compound & space group & case & method & remark & E$_{vac}$ − E$_{CBM}$ [eV] \\
\hline
Na$_2$CN$_2$ (sodium carbodiimide) & C2/m & (010) surface plane, t$_{film}$ = 9.9 Å & DFT (r2SCAN) & - & 1.09 \\
Mg2Cd3SSe4 & R3m & (11-20) surface, 8.4 Å film & DFT (r2SCAN) & - & 3.85 \\
Br6 Hg3 Se2 Zr1(001) surface & P2$_1$/c & t$_{film}$ = 20.3 Å & r2SCAN+D3(BJ)-ATM & - & 4.58 \\
ordered Hg$_{0.75}$Zn$_{0.25}$Te(11-20) surface & R3m & t$_{film}$ = 9.1 Å & N12 & - & 3.88 \\
InAl2NP2 & I-4m2 & (100) surface, 9.4 Å film & TASK & - & 3.53 \\
Se5 Tl2 & - & (010)-oriented film, ~12 Å thick & hybrid DFT (HSE06) & - & 4.21 \\
LaLuO3 & R-3 & (10-11) surface, 9.6 Å film & HSE12s & - & 1.00 \\
ordered Mg$_{0.5}$Zn$_{0.5}$Se(100) surface & Pmn2$_1$ & t$_{film}$ = 10.2 Å & HSEsol & - & 3.41 \\
SrO$_2$ (strontium dioxide) & Immm & (110) surface plane, t$_{film}$ = 9.1 Å & r2SCAN+rVV10 & - & 1.29 \\
Mo1 S1 Se1 & Pmmn & 2D sheet, 2 ML & rVV10 & - & 4.35 \\
Br3 Rb1 V1 & - & (10-10)-oriented film, t ≈ 13 Å, outermost Rb atoms replaced with Cs & hybrid DFT (HSE06) & doubtful: this k-mesh is coarse for a metal & 1.17 \\
Ag1 Ga1 Se3 Zn1(010) surface & Cm & t$_{film}$ = 10.0 Å & r2SCAN+SOC & - & 4.05 \\
Al1 In1 O3 & - & (100)-oriented film, roughly 10 angstroms thick, using the ordered phase's crystallographic axes, outermost oxygen atoms replaced by sulfur & HISS & - & 4.33 \\
NiRe$_2$O$_8$ (nickel(II) perrhenate) & P-3m1 & 2D sheet, 2 ML & rMS-RPBEl & - & 5.23 \\
SrNiF6 & R-3m & (11-20) surface, 10.7 Å film & HISS & - & 7.20 \\
La2 O1 Se2(100) surface & Cmc2$_1$ & t$_{film}$ = 8.3 Å & r2SCAN+rVV10 & - & 2.42 \\